With r²SCAN, we obtain for SiGe (F-43m) with B on 6.25% of the Si sites (1.5×10²¹ cm⁻³) (ordered alloy, periodic array of neutral dopants, at the undoped r2SCAN lattice, no spin-orbit coupling) (remark: not checked against measurements) a dopant scattering strength for holes 0.36 eV from the band edge at scattering vector 0.80 Å⁻¹, as rms matrix element times cell volume of 3 eV Å³.
With r²SCAN, we obtain for Al-doped Si₃Ge (P-4m2, 1.5×10²¹ cm⁻³, 4.17% of Si sites substituted) (ordered alloy, periodic array of neutral dopants, site beside 2 Si and 2 Ge, at the undoped r2SCAN lattice, site symmetry mm2, no spin-orbit coupling) (remark: not checked against measurements; another form is close in energy, and other methods may prefer it) a dopant scattering strength for holes 0.34 eV from the band edge at scattering vector 0.81 Å⁻¹, as rms matrix element times cell volume of 99 eV Å³.
Calculations on 2H-WS₂ (P63/mmc) substitutionally doped with phosphorus to 7.7×10²⁰ cm⁻³ (2.08% of the sulfur sites) (layered bulk crystal, periodic neutral dopants, pristine r2SCAN+rVV10 cell, no SOC) with TASK on r2SCAN+rVV10 geometries (remark: not checked against measurements) yield a dopant scattering strength for holes 0.67 eV from the band edge at scattering vector 0.66 Å⁻¹, as rms matrix element times cell volume of 110 eV Å³.
Calculations on Si (Fd-3m) with B on 1.85% of the Si sites (9.2×10²⁰ cm⁻³) (periodic array of neutral dopants, at the undoped r2SCAN lattice, no spin-orbit coupling) with r²SCAN (remark: not checked against measurements) yield a dopant scattering strength for holes 0.38 eV from the band edge at scattering vector 0.67 Å⁻¹, as rms matrix element times cell volume of 12 eV Å³.
With TASK on r2SCAN geometries, we obtain for SiGe (F-43m) with B replacing 3.12% of the Si atoms (7.3×10²⁰ cm⁻³) (ordered alloy, periodically repeated neutral dopants, lattice constants fixed at the undoped r2SCAN values, no SOC) (remark: not checked against measurements) a dopant scattering strength for holes 0.34 eV from the band edge at scattering vector 0.57 Å⁻¹, as rms matrix element times cell volume of 32 eV Å³.
Calculations on SiGe (F-43m) with Ga replacing 3.7% of the Si atoms (8.7×10²⁰ cm⁻³) (ordered alloy, periodically repeated neutral dopants, lattice constants fixed at the undoped r2SCAN values, no SOC) with r²SCAN (remark: not checked against measurements) yield a dopant scattering strength for holes 0.43 eV from the band edge at scattering vector 0.65 Å⁻¹, as rms matrix element times cell volume of 48 eV Å³.
With TASK on r2SCAN+rVV10 geometries, we obtain for 2H-WS2 (P63/mmc) with V on 4.17% of the W sites (7.7×10²⁰ cm⁻³) (bulk layered crystal, periodic array of neutral dopants, at the undoped r2SCAN+rVV10 lattice, no spin-orbit coupling) (remark: not checked against measurements) a dopant scattering strength for holes 0.67 eV from the band edge at scattering vector 0.66 Å⁻¹, as rms matrix element times cell volume of 92 eV Å³.
With TASK on r2SCAN geometries, we obtain for indium-doped Si₃Ge (P-4m2) containing 2.5×10²⁰ cm⁻³ of substitutional In_Ge (2.08% of that sublattice) (ordered alloy, periodically repeated neutral dopants, lattice constants fixed at the undoped r2SCAN values, no SOC) (remark: not checked against measurements) a dopant scattering strength for holes 0.08 eV from the band edge at scattering vector 0.40 Å⁻¹, as rms matrix element times cell volume of 370 eV Å³.
Calculations on SiGe (F-43m) with B on 3.7% of the Ge sites (8.7×10²⁰ cm⁻³) (ordered alloy, periodic array of neutral dopants, at the undoped r2SCAN lattice, no spin-orbit coupling) with HSE06 on r2SCAN geometries (remark: not checked against measurements) yield a dopant scattering strength for holes 0.43 eV from the band edge at scattering vector 0.65 Å⁻¹, as rms matrix element times cell volume of 11 eV Å³.
Calculations on SiGe (F-43m) with In on 0.926% of the Si sites (2.2×10²⁰ cm⁻³) (ordered alloy, periodic array of neutral dopants, at the undoped r2SCAN lattice, no spin-orbit coupling) with TASK on r2SCAN geometries (remark: not checked against measurements) yield a dopant scattering strength for holes 0.14 eV from the band edge at scattering vector 0.38 Å⁻¹, as rms matrix element times cell volume of 170 eV Å³.
Calculations on crystalline InAs (F-43m) containing 6.25 Si_As impurities per hundred As sites (1.1×10²¹ cm⁻³) (regular array of uncharged dopant atoms, r2SCAN+rVV10-optimized cell of the undoped host, spin-orbit effects omitted) with TASK on r2SCAN geometries (remark: not checked against measurements) yield a dopant scattering strength for holes 0.26 eV from the band edge at scattering vector 0.73 Å⁻¹, as rms matrix element times cell volume of 110 eV Å³.
With LAK on r2SCAN geometries, we obtain for gallium-doped Si₃Ge (P-4m2) containing 2.5×10²⁰ cm⁻³ of substitutional Ga_Ge (2.08% of that sublattice) (ordered alloy, periodically repeated neutral dopants, lattice constants fixed at the undoped r2SCAN values, no SOC) (remark: not checked against measurements) a dopant scattering strength for holes 0.08 eV from the band edge at scattering vector 0.40 Å⁻¹, as rms matrix element times cell volume of 220 eV Å³.